Computed values

According to HSE06, PbMgSc4S8 [F-43m] has an energy of formation of -1.81 eV per atom. At the r2SCAN+rVV10 level, CsKMg2H2F4 [Pmmm] shows a shear modulus of 41 GPa and a Young's modulus of 100 GPa. At the r²SCAN level, Al4GeO8 [P-4m2] shows a theoretical band gap of 4.58 eV. According to r²SCAN, B2 CoGa [Pm-3m] has a shear modulus of 93 GPa and a Young's modulus of 238 GPa. At the r2SCAN+rVV10 level, Pb3Bi2Te6 [R-3m] shows a net moment of 0.00 μB per atom. At the r²SCAN level, Ta2Co13Ni8B6 [Fm-3m] shows a volume of 9.8 Å³ per atom. At the r2SCAN+rVV10 level, Hf2BeGeTe [P-6m2] shows a density of 10.44 g/cm³, an energy above competing phases of 47 meV/atom, a cohesive energy of 5.45 eV/atom and a states at Fermi level of 0.23 per eV per atom. At the time-dependent r2SCAN level, W3B2C2 [P6_3/mmc] shows a main peak of electron energy loss by TDDFT of 27.1 eV. According to r²SCAN, Ca3YCu4O8 [I4/mmm] has a theoretical band gap of 0.00 eV. According to r²SCAN, ScMoC2 [R-3m] has an energy of formation of -0.46 eV per atom. According to r²SCAN, RuVO4 [I4_1md] has a density of 5.93 g/cm³, an energy above competing phases of 18 meV/atom, a cohesive energy of 5.62 eV/atom and a states at Fermi level of 0.38 per eV per atom. According to r²SCAN, the Li3B3Te2O12 (110) surface [Ia-3d] (remark: may be polar) has a surface energy of 1.06 J/m². At the r2SCAN+U level, the (11-20) surface of FeAlO3 [R3c] shows a surface energy of 1.82 J/m². At the r²SCAN level, ordered W0.75Mo0.25AlB [Pmm2] shows a density of 9.58 g/cm³, an energy above competing phases of -1 meV/atom, a cohesive energy of 6.09 eV/atom and a states at Fermi level of 0.19 per eV per atom. At the r2SCAN, of the electrons alone, at long wavelengths level, ordered GaTa0.5Nb1.5O6 [Cmmm] shows a birefringence of 0.897 and a refractive index of 2.701. According to r²SCAN, Mg2IrAg [P6_3/mmc] has a shear modulus of 13 GPa and a Young's modulus of 38 GPa. At the r²SCAN level, M-YTaO4 (remark: with a line 97% as strong at 323 cm⁻¹) shows a strongest Raman line between 120 and 400 cm⁻¹ of 345 cm⁻¹. At the the Bethe-Salpeter equation (on r2SCAN's bands) level, BPH4 [P3_1] shows a binding energy of the lowest singlet exciton by the Bethe-Salpeter equation of 1.443 eV, a height of the first bright exciton above the lowest singlet of 0.000 meV, a separation of the lowest singlet from the first that isn't dark of 0.000 meV, a total oscillator strength of the first bright exciton of 2.89 per nm³, a best-polarised oscillator strength of the first bright exciton of 8.7 per nm³ and a height of the lowest singlet exciton above the lowest triplet of 385.9 meV. According to r2SCAN+rVV10, In3Se2S2 [R-3m] has a density of 5.67 g/cm³, an energy above competing phases of 44 meV/atom, a cohesive energy of 3.46 eV/atom and a states at Fermi level of 0.14 per eV per atom. According to Boltzmann equation in r2SCAN+U, Hf2V2O9 [Cmce] (temperature: 300) has a mean lattice thermal conductivity in r2SCAN+U at 300 K of 3.32 W/(m K), a lattice thermal conductivity in its worst direction at 300 K by the Boltzmann equation in r2SCAN+U of 2.92 W/(m K), a ratio of the best direction's lattice thermal conductivity to the worst's at 300 K by the Boltzmann equation in r2SCAN+U of 1.28, a mean width of the phonons, as a share of their frequency, in r2SCAN+U at 300 K of 3.0 % and a share of the lattice thermal conductivity that is tunnelling between modes at 300 K by the Boltzmann equation in r2SCAN+U of 15.33 %. At the r2SCAN+rVV10 level, antiperovskite Ba3SnO [Pm-3m] shows a bulk modulus of 43 GPa. At the r²SCAN level, Li6TaTe4I3 [R3] shows a shear modulus of 6 GPa and a Young's modulus of 17 GPa. At the r²SCAN level, the NbO2 (101) surface [I4_1/amd] shows a surface energy of 0.94 J/m². According to PBEsol, Rh4Cd3Pb [Im-3m] has a shear modulus of 62 GPa and a Young's modulus of 166 GPa.